Compound; Space group; Case; Method; Remark; Result
diamond (carbon); -; (B_{C}–C_{i}) defect complex, ground-state configuration in each charge state; hybrid DFT (HSE06); -; "change in defect formation energy at -1.5% volumetric strain under hydrostatic deformation, charge state +1, Fermi level at the VBM 482 meV; change in defect formation energy at +1.5% volumetric strain under hydrostatic deformation, charge state +1, Fermi level at the VBM -471 meV; ΔE_f at -2% biaxial strain in the (001) plane, lowest-energy defect orientation, q = +1, E_F = E_VBM 810 meV; ΔE_f at +2% biaxial strain in the (001) plane, lowest-energy defect orientation, q = +1, E_F = E_VBM -1086 meV; change in defect formation energy at -1% strain under uniaxial stress along [110] for charge state +1, most favorable orientation, Fermi level at the VBM 162 meV; change in defect formation energy at +1% strain under uniaxial stress along [110] for charge state +1, most favorable orientation, Fermi level at the VBM -292 meV"
4H-carborundum; P6_3mc; (Be_{Si}–P_{C}) defect complex, ground-state configuration in each charge state; hybrid DFT (HSE06); not checked against measurements; "change in defect formation energy at -1.5% volumetric strain under hydrostatic deformation, charge state -1, Fermi level at the VBM 200 meV; change in defect formation energy at +1.5% volumetric strain under hydrostatic deformation, charge state -1, Fermi level at the VBM -199 meV; change in defect formation energy at -2% biaxial strain in the (001) plane for charge state -1, with the Fermi level at the VBM 389 meV; change in defect formation energy at +2% biaxial strain in the (001) plane for charge state -1, with the Fermi level at the VBM -565 meV; change in defect formation energy at -1% strain under uniaxial stress along [100] for charge state -1, most favorable orientation, Fermi level at the VBM 22 meV; change in defect formation energy at +1% strain under uniaxial stress along [100] for charge state -1, most favorable orientation, Fermi level at the VBM -137 meV"
diamond-cubic germanium; Fd-3m; (Al_{Ge}–N_{Ge}) defect complex, ground-state configuration in each charge state; hybrid DFT (HSE06); -; "ΔE^f (q = 0, hydrostatic, ΔV/V_0 = -1.5%) -188 meV; ΔE^f (q = 0, hydrostatic, ΔV/V_0 = +1.5%) 178 meV; formation energy relative to the unstrained crystal at -2% biaxial strain in the (001) plane, most stable orientation, defect charge 0 -347 meV; formation energy relative to the unstrained crystal at +2% biaxial strain in the (001) plane, most stable orientation, defect charge 0 290 meV; formation energy at -1% strain under [110] uniaxial stress relative to the unstrained crystal, charge state 0, energetically most favourable orientation -84 meV; formation energy at +1% strain under [110] uniaxial stress relative to the unstrained crystal, charge state 0, energetically most favourable orientation 71 meV"
cubic yttrium(III) oxide; -; Bi_{Y} center, ground-state configuration in each charge state; hybrid DFT (HSE06); not checked against measurements; "ΔE^f (q = 0, hydrostatic, ΔV/V_0 = -1.5%) 72 meV; ΔE^f (q = 0, hydrostatic, ΔV/V_0 = +1.5%) -70 meV; formation energy relative to the unstrained crystal at -2% biaxial strain in the (001) plane, most stable orientation, defect charge 0 93 meV; formation energy relative to the unstrained crystal at +2% biaxial strain in the (001) plane, most stable orientation, defect charge 0 -100 meV; formation energy at -1% strain under [110] uniaxial stress relative to the unstrained crystal, charge state 0, energetically most favourable orientation 16 meV; formation energy at +1% strain under [110] uniaxial stress relative to the unstrained crystal, charge state 0, energetically most favourable orientation -22 meV"
hexagonal lanthanum(III) oxide; -; (Hf_{La}–Sr_{La}) defect complex, ground-state configuration in each charge state; hybrid DFT (HSE06); "the supercell may bias an open shell's anisotropy; unreliable, as a carrier is only weakly bound; not checked against measurements"; "change in defect formation energy at -1.5% volumetric strain under hydrostatic deformation, charge state -1, Fermi level at the VBM 30 meV; change in defect formation energy at +1.5% volumetric strain under hydrostatic deformation, charge state -1, Fermi level at the VBM -58 meV; change in defect formation energy at -2% biaxial strain in the (001) plane for charge state -1, with the Fermi level at the VBM -210 meV; change in defect formation energy at +2% biaxial strain in the (001) plane for charge state -1, with the Fermi level at the VBM -57 meV; change in defect formation energy at -1% strain under uniaxial stress along [100] for charge state -1, most favorable orientation, Fermi level at the VBM -54 meV; change in defect formation energy at +1% strain under uniaxial stress along [100] for charge state -1, most favorable orientation, Fermi level at the VBM -19 meV"
zinc blende gallium monoarsenide; -; N_{i} center, ground-state configuration in each charge state; hybrid DFT (HSE06); the spin is unsure; "change in defect formation energy at -1.5% volumetric strain under hydrostatic deformation, charge state +1, Fermi level at the VBM 84 meV; change in defect formation energy at +1.5% volumetric strain under hydrostatic deformation, charge state +1, Fermi level at the VBM -82 meV; ΔE_f at -2% biaxial strain in the (001) plane, lowest-energy defect orientation, q = +1, E_F = E_VBM -110 meV; change in defect formation energy at -1% strain under uniaxial stress along [110] for charge state +1, most favorable orientation, Fermi level at the VBM -51 meV; change in defect formation energy at +1% strain under uniaxial stress along [110] for charge state +1, most favorable orientation, Fermi level at the VBM -37 meV"
cubic BAs; F-43m; Zn on B's site, in its lowest form at each charge; hybrid DFT (HSE06); not checked against measurements; "change in defect formation energy at -1.5% volumetric strain under hydrostatic deformation, charge state -1, Fermi level at the VBM 200 meV; change in defect formation energy at +1.5% volumetric strain under hydrostatic deformation, charge state -1, Fermi level at the VBM -196 meV; ΔE_f at -2% biaxial strain in the (001) plane, lowest-energy defect orientation, q = -1, E_F = E_VBM 292 meV; ΔE_f at +2% biaxial strain in the (001) plane, lowest-energy defect orientation, q = -1, E_F = E_VBM -597 meV; change in defect formation energy at -1% strain under uniaxial stress along [110] for charge state -1, most favorable orientation, Fermi level at the VBM 28 meV; change in defect formation energy at +1% strain under uniaxial stress along [110] for charge state -1, most favorable orientation, Fermi level at the VBM -147 meV"
HfZrO4; Pc; La on Zr's site next to Sr on Hf's site, an ordered alloy, in its lowest form at each charge; hybrid DFT (HSE06); "the supercell may bias an open shell's anisotropy; not checked against measurements"; "ΔE^f (q = 0, hydrostatic, ΔV/V_0 = -1.5%) 578 meV; ΔE^f (q = 0, hydrostatic, ΔV/V_0 = +1.5%) -564 meV; change in defect formation energy at -2% biaxial strain in the (001) plane for charge state 0 924 meV; change in defect formation energy at +2% biaxial strain in the (001) plane for charge state 0 -918 meV; strain-induced shift in formation energy for charge state q = 0, uniaxial stress along [100], ε = -1% 61 meV; strain-induced shift in formation energy for charge state q = 0, uniaxial stress along [100], ε = +1% -68 meV"